DFT results

Calculations on kesterite copper zinc silicon sulfide with HSE06 yield an electron effective mass m* of 0.25 mₑ.
With HSE12, we obtain for a (001) slab of Au5Zn2 (space group C2/c, No. 15) (slab thickness = 3.7 Å) a calculated energy gap of 0.00 eV.
Calculations on La6In2N (space group Fm-3m) with PBEsol yield an average volume per atom of 28.6 Å³ per atom.
With PBEsol, we obtain for HoCu2Si2 (space group I4/mmm, No. 139) a lattice parameter a of 3.924 Å, a c of 9.883 Å, a ρ of 7.601 g/cm^3, an average distance from each atom to its closest neighbor of 2.478 Å and a min. internuclear distance of 2.334 Å. As measured, HoCu2Si2 (I4/mmm) has a = 3.951, c = 9.972 Å (ThCr2Si2 type, powder, 300 K, X-ray diffraction).
With r2SCAN, we obtain for Br_S (next to 1 Mg and 3 Y) in Mg2Y3CrS8 (space group R-3m, No. 166) (1/16 substitution) a cell spin magnetic moment of 7 μ_B and a maximum atom-resolved spin moment of 3.397 μ_B.
With r²SCAN+SOC, we obtain for a neutral Zr vacancy (14-fold site) in Zr4PtCu (space group P4/mmm) (24-atom cell, from the pure elements) (remark: doubtful: it includes the strain energy of another functional's geometry) a formation energy of 3.18 eV.
Calculations on TeAsCl (space group Cmc2_1, No. 36) with r²SCAN+D3(BJ) yield an electron effective mass m* of 0.21 mₑ.
With TPSS, we obtain for neutral V_H in SrNiH6 (space group R-3m, No. 166) (32-atom simulation cell) a cell spin magnetic moment of 1 μ_B and a maximum atom-resolved spin moment of 0.515 μ_B.
Calculations on a (001) slab of Sc3MnC3 (space group Cmcm, No. 63) (slab thickness = 4.7 Å) with PBEsol yield a near-Fermi-level density of states (DOS, window half-width ≈ 0.2 eV) of 0.736 states/eV per atom.
With HSE06, we obtain for a (100) slab of SrCaNb2O6 (space group I-42m, No. 121) (slab thickness = 11.2 Å) a near-Fermi-level density of states (DOS, window half-width ≈ 0.2 eV) of 0.296 states/eV per atom.
With PET-MAD-S 1.6 (machine-learned potential), we obtain for neutral Hf_Zr in Hf3ZrP4 (space group P3m1, No. 156) (32-atom simulation cell, with respect to the elemental phases) a formation energy of 0.29 eV.
Calculations on a 2D form of Hf4ZrS8Te2 (space group C2/m, No. 12) (1-layer) with rVV10 yield a cleavage energy of 0.30 J m⁻².
Calculations on Pd_In in rock-salt indium nitride (space group Fm-3m, No. 225) (12.5% Pd doping) with HSE06 (remark: doubtful: a missing or small moment may come from starting with too little spin, or none) yield a calculated E_gap (HOMO-LUMO) of 0.000 eV.
Calculations on the (100) surface of Sr2ZnNAs (space group P21/m) (6.5 Å film) with HSE06 yield a surface energy of 0.58 J m⁻².
Calculations on As_Te (next to 1 V and 2 Zr) in Zr3VTe8 (space group R-3m, No. 166) (1/16 substitution) with MACE-MPA-0 (machine-learned potential) (remark: doubtful: it includes the strain energy of another functional's geometry) yield a substitution energy of 0.92 eV.
Calculations on a (101) slab of BaIn2Te4 (space group P4/nbm, No. 125) (slab thickness = 13.6 Å) with r²SCAN+D3(BJ)-ATM yield an E_vac − E_CBM of 4.09 eV.
Calculations on Li_Al in Co2AlSi2 (space group P-3m1, No. 164) (16.7% Li doping) with r2SCAN yield a lattice parameter a of 3.884 Å, a c of 4.583 Å, an average of the 6 shortest interatomic distances from the doping site of 2.361 Å and an atomic volume change ΔΩ/Ω0 of -0.502 %.
Calculations on Mg4As3P5 (space group P1) with MACE-MPA-0 (machine-learned potential) yield an average volume per atom of 24.7 Å³ per atom.
With EAM (force field), we obtain for Cu3Al4 (space group R3m) a VRH shear modulus G of 51.90 GPa, an E_Hill of 138.8 GPa, a C11 of 222.4 GPa, a C12 of 104.1 GPa, a C13 of 85.88 GPa and a C33 of 280.4 GPa.
With HSE06, we obtain for a neutral Si-on-Co antisite in CoAlSi (space group P21/m) (36-atom cell) a near-Fermi-level density of states (DOS, window half-width ≈ 0.4 eV) of 0.300 states/eV per atom.
Calculations on Tl substituting for Pb in a sheet of PbZnSeTe (1 in 9) with HISS (remark: doubtful) yield an E_vac − E_CBM of 5.76 eV.
With PBEsol, we obtain for Sn2Ge4TeS5 (space group Pm, No. 6) an average volume per atom of 23.5 Å³ per atom.
Calculations on Cd8O2Se5S (space group P1, No. 1) with PBEsol yield an enthalpy of formation of -0.66 eV per atom.
With r2SCAN, we obtain for a neutral Cs vacancy in Cs2MgCdBi2 (space group P-4m2) (24-atom cell, from the pure elements) a formation energy of 1.71 eV.
Calculations on a (100) slab of YHOSe (space group P2_1/m, No. 11) (slab thickness = 5.1 Å) with r2SCAN yield a surface energy of 0.52 J m⁻².
With PBEsol, we obtain for a (11-20) slab of Cs2K2HgSb2 (space group R-3m, No. 166) (slab thickness = 15.2 Å) an E_vac − E_CBM of 2.27 eV.
With WC, we obtain for a (10-11) slab of magnesium hafnate (MgHfO3) (space group R-3, No. 148) (slab thickness = 4.4 Å) (remark: doubtful: it includes the strain energy of another functional's geometry) a surface energy of 1.01 J m⁻².
Calculations on Ca4Ag3Bi (space group R-3m, No. 166) with HSE06 yield a near-Fermi-level density of states (DOS, window half-width ≈ 0.4 eV) of 0.419 states/eV per atom, a VRH shear modulus G of 16.17 GPa, an E_Hill of 41.82 GPa, a C11 of 63.46 GPa, a C12 of 27.47 GPa and a C13 of 21.83 GPa.
Calculations on Sc6PtBi2 (space group P31m) with OFR2 yield a near-Fermi-level density of states (DOS, window half-width ≈ 0.4 eV) of 1.156 states/eV per atom.
Calculations on Ga substituting for Au in BaCa2Au2 (space group I4/mmm) (1 in 10) with HSE06 yield a near-Fermi-level density of states (DOS, window half-width ≈ 0.4 eV) of 0.621 states/eV per atom.
With r2SCAN, we obtain for a (11-20) slab of Ba4N2HBr (space group R-3m, No. 166) (slab thickness = 10.0 Å) an E_vac − E_VBM of 2.27 eV.
Calculations on La2P2SeS (space group Pnma, No. 62) with PET-OMAD-S+D3(BJ) (machine-learned potential) yield a polycrystalline shear wave velocity of 2.158 km/s and a Debye temperature from elastic wave velocities of 253.7 K.